Calculations on TaNi4Au (F-43m, no. 216) with r²SCAN yield an average volume per atom of 12 Å3/atom.
With r²SCAN+rVV10, we obtain for C2H6N2S (P-1, no. 2) a ΔE_f of -0.2 eV atom⁻¹.
With r²SCAN, we obtain for AgPS2 (R-3, no. 148) a ΔE_f of -0.2 eV atom⁻¹.
With r²SCAN, we obtain for TiCu4ZnAl2 (I41/amd, no. 141) a Ti 3d partial density of states at the Fermi level per eV per Ti atom of 0.63, a Cu 3d partial density of states at the Fermi level per eV per Cu atom of 0.052, a Zn 3d partial density of states at the Fermi level per eV per Zn atom of 0.006 and an Al 3p partial density of states at the Fermi level per eV per Al atom of 0.13.
With r²SCAN, we obtain for Zr4C2BiS (P-6m2, no. 187) an average volume per atom of 17 Å3/atom.
Calculations on Mo3Co3N (Fd-3m, no. 227) with r²SCAN yield an average volume per atom of 12 Å3/atom.
With r²SCAN, we obtain for SrGd2O4 (Pnma, no. 62) an electron effective mass m* of 1.10 m0.
With r²SCAN+rVV10, we obtain for ordered Mg0.5Cd0.5Se (Cm, no. 8) a Cd 4d orbital occupancy per atom of 10, a cadmium 4d band centre (filled states only, valence band top at zero) of -7.53 eV, a Se 4p orbital occupancy per atom of 5.3 and a selenium 4p band centre (filled states only, valence band top at zero) of -1.72 eV.
Calculations on C12H8Br2CoN4 (Pnnm, no. 58) with r²SCAN+rVV10 shifted to the HSE06 gap yield a n_a(589 nm) of 1.93, a refractive index along the b axis at 589 nm of 1.96 and a refractive index n_c at 589 nm of 1.64.
Calculations on LuNiC2 (Amm2, no. 38) with r²SCAN yield an EFG tensor eigenvalue V_zz for Lu of -4.59 ×10²¹ V/m², an EFG asymmetry parameter η at the Lu site of 0.26, an abs(C_Q) for Lu of 387 MHz, a highest-frequency Lu NQR line of 82.4 MHz, an EFG tensor eigenvalue V_zz for Ni of -0.68 ×10²¹ V/m² and an EFG asymmetry parameter η at the Ni site of 0.78.
Calculations on BaAuZn2Al (I4mm, no. 107) with r²SCAN yield a L* value of 87, an a* (CIELAB colour) of 0.00, a colour coordinate b* of 5 and a C*_ab of 5.
With r²SCAN, we obtain for Sc4Ir2Cu3 (P-3m1) a product of resistivity and electron mean free path along the least favourable axis of 18.9 ×10⁻¹⁶ Ω m².